RbAc2CuTeSe3 (Cmcm) was studied in hybrid DFT (HSE06), where its computed minimum direct band gap equals 2.25 eV. Within hybrid DFT (HSE06), TlPd$_2$S$_3$ (R$\bar{3}$m, No. 166) is found to have a computed minimum direct band gap of 1.62 eV. Within r2SCAN, from the optical spectrum, LiCa2Al3 (R-3m) is found to have a ħω_p (Drude) of 4.91 eV. Within linear response in r2SCAN, MoSi2-type Zr$_2$Pd is found to have an EPC constant λ of 0.42. CsRuHgAs (P4/nmm, No. 129) was studied in DFT (PBEsol), where its atomic volume equals 27.2 Å³/atom. Within r2SCAN with spin-orbit coupling, HfSiTe (P4/nmm, No. 129) is found to have a r2SCAN+SOC band gap of 0.00 eV and a topologically nontrivial band gap (r2SCAN) of 0.00 eV. RaCuH$_2$ (I4/mcm, No. 140) was studied in DFT (r2SCAN), where its atomic volume equals 17.2 Å³/atom. SrAu$_5$ (P6/mmm, No. 191) was studied in isotropic Eliashberg theory in PBEsol, where its superconducting transition temperature from isotropic Eliashberg theory equals 0.0 K.